First-principles data

[WC] CoB [Pnma], (010) surface, 6.1 Å film (remark: doubtful): density of states within about 0.2 eV of the Fermi level = 0.367 states/eV per atom
[DFT-PBE] Ta₂Mo [Fmmm, #69]: density of states within about 0.2 eV of the Fermi level = 0.915 states/eV per atom, mean Fermi velocity = 5.483 10⁵ m/s, shear modulus (Hill average) = 68.72 GPa, Young's modulus (Hill average) = 186.1 GPa, Poisson's ratio (Hill average) = 0.354, longitudinal speed of sound in a polycrystal = 4.567 km/s
[DFT-PBEsol] (100) HfTiCu₂Ge₂ surface [I4mm, #107], 5.5 Å film: density of states within about 0.2 eV of the Fermi level = 0.857 states/eV per atom
[DFT (LDA)] (100) Ti₄CN surface [C2/m, #12], 13.4 Å film: density of states within about 0.2 eV of the Fermi level = 0.700 states/eV per atom
[DFT-PBEsol] (001) ThB₁₂ surface [Fm3̄m, #225], 11.3 Å film (remark: doubtful: the average over energy may be far from the value at the Fermi level itself, and can even change the other way): density of states within about 0.2 eV of the Fermi level = 0.285 states/eV per atom
[DFT-PBEsol] (101) Ni₂TlS₂ surface [I4/mmm, #139], 7.1 Å film: density of states within about 0.2 eV of the Fermi level = 0.941 states/eV per atom
[DFT-PBE] RuNiAgAl2 [I4mm], (110) surface, 6.3 Å film: density of states within about 0.2 eV of the Fermi level = 0.532 states/eV per atom
[optB86b-vdW] AlZr [P-6m2]: density of states within about 0.2 eV of the Fermi level = 1.139 states/eV per atom, mean Fermi velocity = 3.505 10⁵ m/s
[DFT-PBE] (110) TiWRu₂ surface [P4/mmm, #123], 6.3 Å film: density of states within about 0.2 eV of the Fermi level = 0.756 states/eV per atom
[DFT (LDA)] CaPd₂Si₂ [I4/mmm, #139]: density of states within about 0.2 eV of the Fermi level = 0.504 states/eV per atom
[DFT-PBEsol] Ti2SiGe3 [C2], (100) surface, 4.3 Å film: density of states within about 0.2 eV of the Fermi level = 0.791 states/eV per atom
[DFT (r2SCAN)] CoPtGeSi [Pmc2₁, #26]: density of states within about 0.2 eV of the Fermi level = 0.203 states/eV per atom
[DFT-PBE] TiTaNbMo3 [Cmm2], (010) surface, 4.5 Å film: density of states within about 0.2 eV of the Fermi level = 1.048 states/eV per atom
[DFT-PBEsol] W3Ge2Si4 [Fmm2], (100) surface, 6.9 Å film: density of states within about 0.2 eV of the Fermi level = 0.702 states/eV per atom
[DFT (LDA)] (101̄0) Sc₂Al surface [P6₃/mmc, #194], 12.6 Å film: density of states within about 0.2 eV of the Fermi level = 1.135 states/eV per atom
[DFT (LDA)] antifluorite Mg₂Sn: density of states within about 0.2 eV of the Fermi level = 0.093 states/eV per atom